First-principles data

Within transition-state theory on rev-vdW-DF2//r²SCAN+rVV10, tetrakis(tert-butoxo)hafnium adsorbed on a full inhibitor layer of ethanol (bound by EtOH → C2H5O* + ½ H2; 4.7 per nm²), less one molecule per cell, on clean (111) surface of copper (surface cell area 1.48 nm², p = 10 Pa) (remark: not checked against measurements; with estimated vibrations) is found to have a common logarithm of the fraction of sites occupied by the intact molecule at equilibrium at 250 °C, disregarding reactions of -10.5. Tetrakis(dimethylamido)hafnium adsorbed on methyl-terminated amorphous SiO2 with residual OH (2.8 Si-CH3 and 1.4 OH per nm²), a model of SiOCH (surface cell area 1.45 nm², p = 10 Pa) was studied in transition-state theory on r²SCAN+rVV10 (remark: not checked against measurements; one patch of a glass that a learned potential made; the slab may have a lower form), where its common logarithm of the fraction of sites occupied by the intact molecule at equilibrium at 250 °C, disregarding reactions equals -7.8.